| formula | symmetry | case | method | remark | result |
|---|---|---|---|---|---|
| gaseous Ni(CH3CH(CH3)O)(acac) | - | acac: acetylacetonate | PW6B95-D3(BJ)//ωB97X-D3(BJ) | the singlet is spin-contaminated, so the true gap may be twice this | spin-state splitting (singlet minus triplet) 30.0 kJ mol⁻¹ |
| clean GaN(10-10) | - | one impact of a neutral 15 eV Ar atom, incident along the normal, on a line that passes 1.79 Å from N at the top and 1.80 Å from Ga 0.3 Å below the top, slab at 0 K, depths below the host's highest atom, negative above it | r2SCAN molecular dynamics | one trajectory, not a mean | projectile depth at 1.3 fs -3.19 Å; projectile depth at 8.9 fs -2.54 Å; projectile depth at 16.5 fs -1.89 Å; projectile depth at 24.2 fs -1.26 Å; projectile depth at 34.2 fs -0.59 Å; projectile depth at 38.1 fs -0.41 Å |
| Ge | Fd-3m, cubic | Li_i at the Lomer dislocation, Burgers vector 1/2⟨110⟩, line along ⟨110⟩, glide plane (001), core structure: 5/7 ring, one defect per 16.1 Å of line | r²SCAN | the crystal between the cell's cores is strongly sheared | nearest-neighbor distance of Li in bulk, q = +1 2.54 Å; Löwdin atomic charge on Li in the bulk (q = +1) 0.75 e |
| wurtzite ZnO | P6<sub>3</sub>mc, hexagonal | point defect Sb<sub>Zn</sub>, net spin 0 μB at charge +3 and 1 μB at charge +2, in a metastable form at charge +2 | DD-r2SCAN | one charge is never the lowest (negative U); from an extrapolated curve; such barriers missed their lab check, and real ones can be far lower | classical electron-capture energy barrier from the crossing of the configuration-coordinate curves, initial charge +3 0.03 eV; activation barrier for capture of an electron at charge +3, Marcus model 0.00 eV; Marcus hole-capture barrier, q = +2 0.50 eV |
| GeO<sub>2</sub>(110) (rutile, initially clean) + 0.9 HBr(ads) per nm² | - | 1.07 nm² cell | r2SCAN+rVV10 | sensitive to the slab's thickness | highest occupied state of the slab's upper half relative to the vacuum level -7.96 eV; LUMO level of the upper half of the slab relative to vacuum -5.79 eV |
| PH<sub>3</sub> on the (001) face of fluorinated monoclinic ZrO<sub>2</sub> with 7.5 bridging F/nm² | - | coverage 0.93 per nm², intact | ωB97M-V//r2SCAN+rVV10 | not checked against measurements | adsorbate binding energy E<sub>b</sub> (more negative = stronger binding) -0.79 eV |
| Ta<sub>4</sub>N<sub>3</sub> | I4/mmm, tetragonal | interstitial aluminum diffusion, vacancy-ordered rock-salt structure | r²SCAN | - | Q<sub>Bader</sub>(Al), lowest-energy state 0.86 e; Al magnetic moment in the lowest-energy configuration 0 Bohr magnetons; relaxation volume in the lowest-energy state 14.3 Å^3; shortest Al-Ta distance in the lowest-energy state 2.35 Å |
| a-InGaZnO (In:Ga:Zn = 1:2:1) | - | Zn atom (neighbours O at 1.98, 1.98, 2.00 and 2.01 Å; nearest metal Ga at 2.79 Å), defect-free, quenched sample 6 | HSE06 ΔSCF on r2SCAN geometries | not checked against measurements; a learned potential made the glass | ΔE<sub>B</sub>(Zn 2p) with respect to the pristine-film Zn average 0.02 eV |